Simulation summary

an O vacancy near the interface of amorphous SiO2 on amorphous InGaZnO4, 1.3 Å into the amorphous InGaZnO4 from interface 1 | HISS (remark: one site in one model; one charge is only metastable; the glass itself may hold the carrier; a lower structure may be missing; the same calculation in HSE06 missed its lab check) | +2/+1 CTL referenced to the VBM of amorphous InGaZnO₄: 4.04 eV
vacant O site with 2 N occupying 2 adjacent O sites, near the amorphous Al₂O₃/amorphous InGaZnO₄ interface, 6.4 Å into the a-InGaZnO₄ from interface 1 | DFT-r2SCAN (remark: one site in one model; a metastable level in HSE06; the glass itself may hold the carrier; includes a wider rearrangement of the stack; an unsure charge correction; the same calculation in HSE06 missed its lab check) | +3/+2 CTL referenced to the VBM of amorphous InGaZnO₄: 1.27 eV